Computed values

ReNbSe2Te2 (No. 156)
functional: vdW-DF
density of states within about 0.2 eV of the Fermi level: 0.936 states/eV per atom
largest spin moment on one atom: 0.025 μB

LaNiCuGa (R3m), +3% uniaxial strain along [1-100], other dimensions held
functional: HSE06
density of states within about 0.2 eV of the Fermi level: 0.616 states/eV per atom
mean Fermi velocity: 4.458 10⁵ m/s
energy relative to the unstrained cell: 6.948 meV/atom
uniaxial stress, positive in tension: 3.810 GPa

CoCu2Sn2 (P-6m2)
functional: AM05
density of states within about 0.2 eV of the Fermi level: 0.374 states/eV per atom

BaRh2As (R-3m)
functional: HSE06
density of states within about 0.2 eV of the Fermi level: 0.281 states/eV per atom
mean Fermi velocity: 5.541 10⁵ m/s
shear modulus (Hill average): 24.51 GPa
Young's modulus (Hill average): 66.70 GPa
elastic constant C11: 162.1 GPa
elastic constant C12: 78.18 GPa

YSrB2O6 (No. 148)
functional: PBEsol
remark: doubtful: the average over energy may be far from the value at the Fermi level itself, and can even change the other way
density of states within about 0.2 eV of the Fermi level: 0.795 states/eV per atom

Sc2AuIn (P4/mmm), at 1 GPa
functional: r²SCAN
density of states within about 0.2 eV of the Fermi level: 0.672 states/eV per atom

SnAuSc (No. 186)
functional: HSE06
density of states within about 0.2 eV of the Fermi level: 0.150 states/eV per atom

GaSc2P (No. 63)
functional: rVV10
density of states within about 0.2 eV of the Fermi level: 0.549 states/eV per atom

BiAu2Ni3 (No. 187)
functional: HISS
density of states within about 0.2 eV of the Fermi level: 0.409 states/eV per atom

Ga3NPSb (No. 156)
functional: HSE06
remark: doubtful
density of states within about 0.2 eV of the Fermi level: 0.079 states/eV per atom

ordered Sn0.3Si0.7 (No. 44)
functional: OFR2
density of states within about 0.2 eV of the Fermi level: 0.085 states/eV per atom

RhW (No. 51), ε_biax = -1.2% in the (010) plane
functional: r²SCAN
density of states within about 0.2 eV of the Fermi level: 0.683 states/eV per atom
mean Fermi velocity: 5.467 10⁵ m/s
mean in-plane stress, positive in tension: -8.324 GPa

InCoRuSc (No. 216)
functional: r²SCAN
density of states within about 0.2 eV of the Fermi level: 0.921 states/eV per atom
mean Fermi velocity: 2.956 10⁵ m/s

Al5Ti (No. 38)
functional: PBEsol
density of states within about 0.2 eV of the Fermi level: 0.591 states/eV per atom
Drude plasma energy (mean over directions): 5.271 eV
resistivity times mean free path, ρλ (mean over directions): 10.90 10⁻¹⁶ Ω m²

ZrZnCu4 (F-43m), on the lattice of ZrAuCu4
functional: AM05
density of states within about 0.2 eV of the Fermi level: 0.280 states/eV per atom

Au5Sc (No. 189)
functional: rev-vdW-DF2
remark: doubtful: the average over energy may be far from the value at the Fermi level itself, and can even change the other way
density of states within about 0.2 eV of the Fermi level: 0.510 states/eV per atom

Ga2NiBa (No. 166)
functional: vdW-DF3-opt2
density of states within about 0.2 eV of the Fermi level: 0.763 states/eV per atom
mean Fermi velocity: 4.311 10⁵ m/s

Sc3N2 (No. 166)
functional: vdW-DF-C09
density of states within about 0.2 eV of the Fermi level: 0.602 states/eV per atom

Cd5La (No. 191)
functional: r²SCAN
density of states within about 0.2 eV of the Fermi level: 0.416 states/eV per atom
Drude plasma energy (mean over directions): 4.083 eV
Drude plasma energy (in the basal plane): 3.780 eV
Drude plasma energy (along c): 4.629 eV
resistivity times mean free path, ρλ (mean over directions): 19.53 10⁻¹⁶ Ω m²
resistivity times mean free path, ρλ (in the basal plane): 21.67 10⁻¹⁶ Ω m²

Ir2Ti3Si3 (No. 189), fixed Ti3Ir2Ge3 cell
functional: v2-sregTM
density of states within about 0.2 eV of the Fermi level: 0.720 states/eV per atom

Cr6N (P-31m), on the lattice of Cr6O
functional: r²SCAN
density of states within about 0.2 eV of the Fermi level: 1.044 states/eV per atom

Zr3MgN4 (No. 139)
functional: PBEsol
density of states within about 0.2 eV of the Fermi level: 0.219 states/eV per atom
shear modulus (Hill average): 173.2 GPa
Young's modulus (Hill average): 419.9 GPa
elastic constant C11: 526.2 GPa
elastic constant C12: 113.2 GPa
elastic constant C13: 106.2 GPa

GaIn2Au (No. 160)
functional: PBEsol
density of states within about 0.2 eV of the Fermi level: 0.348 states/eV per atom
mean Fermi velocity: 10.89 10⁵ m/s
shear modulus (Hill average): 10.07 GPa
Young's modulus (Hill average): 28.57 GPa
elastic constant C11: 77.70 GPa
elastic constant C12: 54.05 GPa

SrCuGe (P63/mmc)
functional: r²SCAN
density of states within about 0.2 eV of the Fermi level: 0.732 states/eV per atom